Simulation summary

Within r2SCAN with HSE06 band edges, Se_O in β-Ga2O3 in C2/m (site 4i at 0.16 0 0.61, in the growth that favours it most) (remark: further charges may be stable) is found to have an energy of formation for net charge +2 with the electron chemical potential at the VBM of -1.16 eV and an energy of formation for net charge +1 with the electron chemical potential at the VBM of 0.58 eV. Within r2SCAN with HSE06 band edges, Eu on Ca's site in CaMgGe2O6 in C2/c (in the growth that favours it most) is found to have an energy of formation for net charge 0 with the electron chemical potential at the VBM of 0.15 eV. Interstitial Mg in Li2MgBr4 in Cmmm (in the growth that favours it most) was studied in r2SCAN with HSE06 band edges, where its energy of formation for net charge 0 with the electron chemical potential at the VBM equals 3.60 eV. Sb_Ge in Al2SrGeO6 in C2/c (in the growth that favours it most) was studied in r2SCAN with HSE06 band edges, where its energy of formation for net charge +1 with the electron chemical potential at the VBM equals -1.43 eV, its energy of formation for net charge 0 with the electron chemical potential at the VBM equals 1.42 eV and its energy of formation for net charge -1 with the electron chemical potential at the VBM equals 4.85 eV. Within r2SCAN with HSE06 band edges, Nb_Zr in ordered SrZr0.75Ti0.25O3 in P-1 (site 1e at 0.5 0.5 0, in the growth that favours it most) (remark: further charges may be stable) is found to have an energy of formation for net charge +1 with the electron chemical potential at the VBM of -3.78 eV. Within r2SCAN with HSE06 band edges, Mn_Sc in 3R-ScAgO2 (in equilibrium with the phases into which the crystal would decompose) is found to have an energy of formation for net charge +1 with the electron chemical potential at the VBM of -0.89 eV and an energy of formation for net charge 0 with the electron chemical potential at the VBM of 0.86 eV. F_i in YLiKF5 in P21/c (in the growth that favours it most) was studied in r2SCAN with HSE06 band edges, where its energy of formation for net charge +1 with the electron chemical potential at the VBM equals 0.84 eV. Fe_Sn in SnIn2O5 in Cmcm (in the growth that favours it most) was studied in r2SCAN with HSE06 band edges (remark: further charges may be stable), where its energy of formation for net charge +3 with the electron chemical potential at the VBM equals 0.06 eV, its energy of formation for net charge +2 with the electron chemical potential at the VBM equals 0.61 eV and its energy of formation for net charge +1 with the electron chemical potential at the VBM equals -0.23 eV. Within r2SCAN+rVV10 with HSE06 band edges, Mn_In in InCdSbTe in R3m (in the growth that favours it most) is found to have an energy of formation for net charge 0 with the electron chemical potential at the VBM of 1.06 eV and an energy of formation for net charge -1 with the electron chemical potential at the VBM of 1.21 eV. Ca_i in BiCa2F in P21/c (in the growth that favours it most) was studied in r2SCAN+rVV10 with HSE06 band edges (remark: further charges may be stable), where its energy of formation for net charge +2 with the electron chemical potential at the VBM equals -0.24 eV. Within r2SCAN with HSE06 band edges, C_O in AlZn2O2N in Cmc21 (in equilibrium with the phases into which the crystal would decompose) (remark: further charges may be stable) is found to have an energy of formation for net charge +4 with the electron chemical potential at the VBM of -0.45 eV and an energy of formation for net charge +3 with the electron chemical potential at the VBM of 0.73 eV. Sr_i in Ca8SrAs6 in R-3 (in the growth that favours it most) was studied in r2SCAN+rVV10 with HSE06 band edges (remark: further charges may be stable), where its energy of formation for net charge +2 with the electron chemical potential at the VBM equals -1.31 eV, its energy of formation for net charge +1 with the electron chemical potential at the VBM equals 0.49 eV and its energy of formation for net charge 0 with the electron chemical potential at the VBM equals 2.48 eV. Within r2SCAN+rVV10 with HSE06 band edges, Sn_Bi in BiO4I in Pca21 (in equilibrium with the phases into which the crystal would decompose) (remark: further charges may be stable) is found to have an energy of formation for net charge +1 with the electron chemical potential at the VBM of 0.75 eV. Within r2SCAN+rVV10 with HSE06 band edges, Rh vacancy in Tb7RhI12 in R-3 (in the growth that favours it most) is found to have an energy of formation for net charge 0 with the electron chemical potential at the VBM of 1.12 eV. Within r2SCAN with HSE06 band edges, Cl_O in B8 BaO (in the growth that favours it most) (remark: further charges may be stable) is found to have an energy of formation for net charge +1 with the electron chemical potential at the VBM of -2.11 eV and an energy of formation for net charge 0 with the electron chemical potential at the VBM of 1.68 eV. Nb_Ti in TiSr2O3F2 in P4/nmm (in the growth that favours it most) was studied in r2SCAN with HSE06 band edges (remark: further charges may be stable), where its energy of formation for net charge +1 with the electron chemical potential at the VBM equals -2.92 eV.